DFT results

## AgSeF$_{6}$ (Fm$\bar{3}$m, No. 225)
HSE06 hybrid DFT results
B$_{0}$: 30 GPa

## HgSbP (R3m)
DFT (PBEsol) results
B$_{0}$: 26 GPa

## Hf$_{3}$MoRu$_{2}$ (P4/mmm, No. 123)
HSE06 hybrid DFT results
B$_{0}$: 196 GPa

## CaRhNiSi$_{2}$ (I$\bar{4}$m2, No. 119)
SevenNet-l3i5 (machine-learned potential) results
B$_{0}$: 113 GPa

## TiCuAl$_{2}$ (P4/mmm, No. 123)
EAM (force field) results
remark: doubtful: it relaxed to a cell whose proportions differ from the given one's by over 8%
B$_{0}$: 78 GPa

## HgZn$_{5}$Te$_{6}$ (P3m1, No. 156)
Stillinger-Weber (force field) results
B$_{0}$: 50 GPa

## TiMoPd (P4/nmm, No. 129)
DFT (PBEsol) results
B$_{0}$: 200 GPa

## CsNa$_{2}$LaBr$_{6}$ (R3, No. 146)
DFT (PBEsol) results
B$_{0}$: 13 GPa